First-principles data

crystal; case; theory; remark; mean IAO-derived total charge carried by the outer-shell waters [e]
aqueous [Au(OH)3(H2O)]; square planar, singlet; ωB97M-V/SMD//B3LYP-D4 with 12 explicit outer waters; -; -0.02
aqueous C2H4O2S; "singlet, protonated at carboxyl O and thiol S; ligand, in any protonation state: thioglycolate"; ωB97M-V/SMD//B3LYP-D4 with 12 explicit outer waters; -; 0.00
neutral complex [RuO(OH)4] in water; square pyramidal, singlet; ωB97M-V/SMD//B3LYP-D4 with 12 explicit outer waters; a structure keeps a stray imaginary mode; 0.04
C3H3N2 monoanion in an aqueous medium; "singlet; ligand, in any protonation state: pyrazole"; ωB97M-V/SMD//B3LYP-D4 with 12 explicit outer waters; -; -0.35
aqueous [Co(OH)3(H2O)2]⁻; trigonal bipyramidal, quartet; ωB97M-V/SMD//B3LYP-D4 with 12 explicit outer waters; -; -0.51
aqueous C10H15N2O8⁻; "singlet, protonated at amine N ×2 and carboxyl O; ligand, in any protonation state: ethylenediaminetetraacetate"; ωB97M-V/SMD//B3LYP-D4 with 12 explicit outer waters; -; -0.44
neutral complex [WO2(OH)2(H2O)2] in water; S = 0 state in an octahedral environment; ωB97M-V/SMD//B3LYP-D4 with 12 explicit outer waters; -; 0.14
aqueous [Fe(OH)(H2O)5]²⁺; octahedral, sextet; ωB97M-V/SMD//B3LYP-D4 with 12 explicit outer waters; -; 0.64
[Hf(OH)2(H2O)6]2+ in water; spin singlet, dodecahedral coordination; ωB97M-V/SMD//B3LYP-D4 with 12 explicit outer waters; -; 0.51
Ge(OH)3⁻ (aq); trigonal-pyramidal geometry, singlet state; ωB97M-V/SMD//B3LYP-D4 with 12 explicit outer waters; -; -0.34
C7H6NO4⁺ dissolved in water; "singlet, protonated at carboxyl O ×2 and ring N; ligand, in any protonation state: dipicolinate"; ωB97M-V/SMD//B3LYP-D4 with 12 explicit outer waters; -; 0.30
C2H2N3 monoanion in an aqueous medium; "singlet; ligand, in any protonation state: 1,2,4-triazole"; ωB97M-V/SMD//B3LYP-D4 with 12 explicit outer waters; -; -0.40
C2H4O3 in an aqueous medium; "singlet, protonated at alcohol O and carboxyl O; ligand, in any protonation state: glycolate"; ωB97M-V/SMD//B3LYP-D4 with 12 explicit outer waters; -; 0.02
[TeO2(OH)2]2− in water; seesaw geometry, singlet state; ωB97M-V/SMD//B3LYP-D4 with 12 explicit outer waters; -; -0.81
[Y(OH)(H2O)7]2+ in water; spin singlet, dodecahedral coordination; ωB97M-V/SMD//B3LYP-D4 with 12 explicit outer waters; -; 0.41
[Pd(H2O)4]2+ in water; four-coordinate square planar, total spin 0; ωB97M-V/SMD//B3LYP-D4 with 12 explicit outer waters; a structure keeps a stray imaginary mode; 0.70